| Formula | Symmetry | Case | Theory | Work function [eV] |
|---|---|---|---|---|
| (100)-oriented tetragonal Sr₂NiH₅ surface | I4mm | d_slab = 5.2 Å | SOGGA | 2.10 |